## orthorhombic Co2Ni2As3P (Pmm2)
DFT-PBEsol results
remark: doubtful: the cell and its end members may not have kept one structure
ΔE_mix vs. Pmma CoNiAs2 and Pmma CoNiP2: 10.39 meV/atom